First-principles data

crystal & system & method & remark & result \\
\hline
HfCp2Me2 adsorbed on dried amorphous SiO2, with strained, exposed Si and 1.4 free OH per nm² & associative (non-dissociative) adsorption at 0.69 nm⁻² & r2SCAN+rVV10 & one small patch, and a learned potential made the glass; the surface is metastable, as it has a lower form; at best metastable, as a reacted form is lower in r2SCAN+rVV10 & net atoms-in-molecules (Bader) charge on the adsorbate 0.14 e; vacuum level shift ΔE_vac due to adsorption -1.75 eV \\
SiHI* → SiI* + H* on the Si-terminated Mo₃Si(110) surface & - & harmonic transition-state theory on optB88-vdW//rev-vdW-DF2 & the same calculation in rev-vdW-DF2 missed its lab check on barriers & base-10 logarithm of the forward reaction rate constant in s⁻¹ at 200 °C 9.2; base-10 logarithm of the forward reaction rate constant in s⁻¹ at 300 °C 9.8; base-10 logarithm of the forward reaction rate constant in s⁻¹ at 400 °C 10.3 \\
gas-phase reaction e + WOCl₄(AsH₃) → WCl₄(AsH₃) + O⁺ + 2e & - & r2SCAN-D4//ωB97X-D3(BJ) & not checked against measurements & thermodynamic threshold energy at 0 K 19.78 eV \\
surface reaction of acac ligands with adsorbed H₂O to adsorbed Hacac and OH on Ir(111) & Hacac: acetylacetone (enol), acac: acetylacetonate & RPBE//rev-vdW-DF2 & the top lies below the separated reactants or products & activation energy relative to the separately adsorbed reactants 0.34 eV \\
the gas-phase reaction Ru(chd)(CO)2 + SiH3NHSiH3 → RuH(N(SiH3)2)(chd)(CO)2 & second reactant: a molecular model of an imide bridge; surface modeled: silicon nitride; chd: 1,3-cyclohexadiene & ωB97M-V//ωB97X-D3(BJ) & - & Eckart tunnelling factor κ at 100 °C for the highest TS 2.2; Eckart tunnelling factor κ at 200 °C for the highest TS 1.6; Eckart tunnelling factor κ at 300 °C for the highest TS 1.4; Eckart tunnelling factor κ at 400 °C for the highest TS 1.3 \\
dissociation of Al(CH₃CH(CH₂)CH₃)F* into AlF* and CH₃CH(CH₂)CH₃* on Al/Rh-terminated RhAl(110) & - & harmonic transition-state theory on optB88-vdW//rev-vdW-DF2 & the same calculation in rev-vdW-DF2 missed its lab check on barriers & base-10 logarithm of the forward reaction rate constant in s⁻¹ at 200 °C 6.6; base-10 logarithm of the forward reaction rate constant in s⁻¹ at 300 °C 7.7; base-10 logarithm of the forward reaction rate constant in s⁻¹ at 400 °C 8.4; log10(k_rev/s⁻¹) at 300 °C, per site at unit coverages 9.1 \\
the gas-phase dissociative electron attachment e⁻ + RhCp(CO)(py) → RhCp(py)⁻ (rearranged) + CO & py: pyridine & ωB97M-V//ωB97X-D3(BJ) & not checked against measurements & thermodynamic threshold energy at 0 K 0.72 eV \\
the reaction SiH3I* → SiH3* + I* on Cu(111) & - & harmonic transition-state theory on RPBE//rev-vdW-DF2 & the reactant is unbound in this method, so this means little & base-10 logarithm of the forward reaction rate constant in s⁻¹ at 200 °C 11.7; base-10 logarithm of the forward reaction rate constant in s⁻¹ at 300 °C 11.8; base-10 logarithm of the forward reaction rate constant in s⁻¹ at 400 °C 12.0 \\
F on O's site in amorphous In-Ga-Zn oxide (In:Ga:Zn = 2:3:1) & at an O site originally bonded to Ga at 1.83 Å, In at 2.01 Å, In at 2.33 Å, Fermi level at the conduction band minimum, against ½F2 and ½O2 & HSE06 & a learned potential made the glass; not checked against measurements; one site in one model; the ion has left its site, so it's more like an interstitial near a neutral vacancy & defect formation energy E^f[X^q] for q = -1 -0.63 eV \\
solid Mo(C5Me5)(NtBu)Cl2 & crystal of discrete molecules, P212121, 4 f.u. per primitive cell & r2SCAN-D4//rev-vdW-DF2 & the same calculation in rev-vdW-DF2 missed its lab check on differences between like compounds & static-lattice sublimation energy 102.9 kJ mol⁻¹; sublimation enthalpy at 298 K, estimated as the static lattice energy magnitude minus 2RT 98.0 kJ mol⁻¹; D4 contribution to ΔE_sub (static) 61.9 kJ mol⁻¹ \\
bare (111)-oriented Cu₂O surface & ordered monolayer of the thiol C12H26S (R-SH → RS* + H*, R = dodecyl, H* on a surface anion) & rev-vdW-DF2 & this kind of calculation missed its lab check; a non-stoichiometric surface may be more stable; at one density or more, the molecules pull a cation off the surface, and may etch it; at one density or more, includes a rearrangement of the surface & optimal packing density in terms of energy per molecule, comparing 3.23 and 4.84 3.23 molecules/nm² \\
reaction cyclo[C(CCH)CCHCHCH]* → cyclo[C(C)CCHCHCH]* + CH* on Ni/Si-terminated NiSi(111) & - & harmonic transition-state theory on RPBE//rev-vdW-DF2 & a much lower path may exist & base-10 logarithm of the forward reaction rate constant in s⁻¹ at 200 °C -9.8; base-10 logarithm of the forward reaction rate constant in s⁻¹ at 300 °C -5.8; base-10 logarithm of the forward reaction rate constant in s⁻¹ at 400 °C -3.0 \\
gaseous Si(iPr)Cl2 & name: dichloro(isopropyl)silicon & r2SCAN-D4//ωB97X-D3(BJ) & this method's mean absolute error is over its lab check's limit & adiabatic electron affinity EA_ad 2.03 eV \\
gaseous TaFCl4 & name: tetrachlorofluorotantalum & ωB97M-V without VV10//ωB97X-D3(BJ) & not checked against measurements & mean static electronic polarizability volume α′ 14.8 Å³ \\
polar orthorhombic Hf₀.₅Zr₀.₅O₂ (space group 29) with cation-site Sc at 6.25% and compensating O vacancies on 1.56% of the O sublattice & epitaxially strained to the (111) plane of the polar phase at -2% biaxial strain, in its own lowest-energy orientation, single Hf₁₅Zr₁₅Sc₂O₆₃ SQS & r2SCAN+rVV10 & - & effective coordination of O atoms 3.4; average first-shell bond length of O 2.121 Å \\
the Σ21 (541)[-111] symmetric tilt grain boundary in fcc Al & - & PBEsol & not checked against measurements; the work of separation may be too high & work of separation of the interface 1.84 J m⁻² \\